Computed values

formula  symmetry  case  functional  remark  result
tetragonal AuMn$_2$Zn  No. 119  -  r²SCAN  not the ground state  mean atomic volume 15.4 Å³ per atom
monoclinic ordered In$_{0.5}$Al$_{0.25}$Ga$_{0.25}$Se  No. 8  -  HSE12s  -  calculated bandgap energy 1.18 eV
L12 PtPd3  Pm-3m  -3% biaxial strain in the (001) plane, other dimensions held  DFT-LDA  doubtful  mean Fermi speed 2.733 10⁵ m/s
tetragonal Sc$_2$AuZn  No. 123  -  GGA-PBEsol  -  c-axis Drude plasma frequency 4.543 eV; (ρλ)_avg over directions 20.05 10⁻¹⁶ Ω m²; bulk resistivity × MFP, basal plane 28.04 10⁻¹⁶ Ω m²; bulk resistivity × MFP, c direction 12.78 10⁻¹⁶ Ω m²; VRH Poisson's ratio 0.286; longitudinal sound velocity v$_l$ (polycrystalline) 4.625 km s⁻¹
cubic CaZn$_2$Sn  No. 225  -  DFT-LDA  -  near-Fermi-level density of states (DOS, window half-width ≈ 0.2 eV) 0.258 states/eV per atom
trigonal ordered In$_{0.5}$Ga$_{0.5}$Te  No. 156  -2.4% isotropic strain within the (0001) plane  r2SCAN+D3(BJ)  -  energy difference ΔE with respect to the unstrained lattice 9.890 meV per atom; average in-plane normal stress (+ tensile, − compressive) -2.076 GPa
rhombohedral Mo$_2$Si$_3$C$_5$  No. 160  -  HSE  -  formation enthalpy 0.12 eV per atom
tetragonal Y$_2$VAsO$_8$  No. 119  -  r²SCAN  -  effective mass of electrons 2.16 m_e
hexagonal Ti$_2$PtPdGa$_2$  No. 187  -  HSE  -  calculated bandgap energy 0.00 eV
tetragonal Cu$_2$ZnCl$_4$  No. 111  -  r2SCAN+SOC  -  mean atomic volume 21.5 Å³ per atom
tetragonal ordered MgS$_{0.8}$Te$_{0.2}$  No. 119  +2.25% isotropic strain within the (001) plane  GGA-PBEsol  -  frequency of the lowest Γ-point optical mode (negative values denote imaginary frequencies) 51.21 cm-1
rhombohedral Ta$_2$Nb$_3$V  No. 166  -  TPSS  doubtful: it includes the strain energy of another functional's geometry  formation enthalpy 0.12 eV per atom